Calculated properties

MnCrIr2 (space group P2/m) was studied in DFT-PBEsol, where its calculated density equals 16.40 g/cm³, its ⟨dNN⟩ equals 2.528 Å, its cell length a equals 4.554 Å, its length of lattice vector b equals 2.641 Å, its lattice parameter c equals 8.274 Å and its interaxial angle β in the conventional cell equals 90.01 deg. Mg4ZnS4Se (space group R3m) was studied in DFT-r2SCAN, where its calculated density equals 2.713 g/cm³, its ⟨dNN⟩ equals 2.426 Å, its cell length a equals 4.002 Å, its lattice parameter c equals 48.95 Å and its ⟨d⟩ from the Mg site to its 4 NNs equals 2.455 Å. La2SbTe (space group Fd-3m) was studied in DFT-PBEsol, where its calculated density equals 6.597 g/cm³, its ⟨dNN⟩ equals 3.199 Å, its cell length a equals 12.85 Å and its ⟨d⟩ from the La site to its 6 NNs equals 3.213 Å. Ti3Ga (space group I4/mmm) was studied in DFT-PBEsol, where its calculated density equals 5.611 g/cm³, its ⟨dNN⟩ equals 2.739 Å, its cell length a equals 3.874 Å, its lattice parameter c equals 8.415 Å and its ⟨d⟩ from the Ti site to its 12 NNs equals 2.819 Å. Cu2TlAlSe4 (space group C2) was studied in DFT-r2SCAN, where its calculated density equals 5.933 g/cm³ and its ⟨dNN⟩ equals 2.451 Å. Within r²SCAN+rVV10, GaBN2 (space group P3m1) is found to have a calculated density of 3.736 g/cm³, a ⟨dNN⟩ of 1.690 Å, a cell length a of 2.885 Å, a lattice parameter c of 20.08 Å and a ⟨d⟩ from the Ga site to its 3 NNs of 1.714 Å. Within DFT-r2SCAN, Ag2ScGaS4 (space group I-42m) is found to have a calculated density of 4.176 g/cm³, a ⟨dNN⟩ of 2.375 Å, a cell length a of 5.612 Å, a lattice parameter c of 11.58 Å and a ⟨d⟩ from the Sc site to its 4 NNs of 2.471 Å. PbNi2Cl6 (space group P-31m) was studied in DFT-r2SCAN, where its calculated density equals 4.237 g/cm³, its ⟨dNN⟩ equals 2.455 Å, its cell length a equals 6.250 Å, its lattice parameter c equals 6.226 Å and its ⟨d⟩ from the Ni site to its 6 NNs equals 2.399 Å. In2AlAs3 (space group I4/mmm) was studied in DFT-r2SCAN, where its calculated density equals 6.201 g/cm³, its ⟨dNN⟩ equals 2.709 Å, its cell length a equals 3.927 Å, its lattice parameter c equals 16.72 Å and its ⟨d⟩ from the Al site to its 6 NNs equals 2.730 Å. Within DFT-r2SCAN, Mg2HfZrSb4 (space group P2/m) is found to have a calculated density of 6.518 g/cm³, a ⟨dNN⟩ of 2.935 Å, a cell length a of 7.145 Å, a length of lattice vector b of 4.110 Å, a lattice parameter c of 7.375 Å and an interaxial angle β in the conventional cell of 108.7 deg. LaPt2Zn3 (space group P6/mmm) was studied in DFT-PBEsol, where its calculated density equals 11.33 g/cm³, its ⟨dNN⟩ equals 2.703 Å, its cell length a equals 5.395 Å, its lattice parameter c equals 4.217 Å and its ⟨d⟩ from the La site to its 18 NNs equals 3.321 Å. Within DFT-r2SCAN, InSc2BSb4 (space group P-4m2) is found to have a calculated density of 4.744 g/cm³, a ⟨dNN⟩ of 2.671 Å, a cell length a of 4.245 Å, a lattice parameter c of 13.65 Å and a ⟨d⟩ from the Sc site to its 4 NNs of 2.843 Å.